With r2SCAN with spin-orbit coupling, we obtain for hexagonal Hf1 Mo2 (P63/mmc) an inversion energy by r2SCAN (negative if inverted) of -0.92 eV.
Calculations on monoclinic germanium arsenide with r2SCAN with spin-orbit coupling yield an inversion energy by r2SCAN (negative if inverted) of 0.67 eV.
With r2SCAN with spin-orbit coupling, we obtain for chalcopyrite zinc tin antimonide an inversion energy by r2SCAN (negative if inverted) of 0.06 eV.
With r2SCAN with spin-orbit coupling, we obtain for rhombohedral Al1 Bi1 Cd1 Te1 (R3m) an inversion energy by r2SCAN (negative if inverted) of -0.03 eV.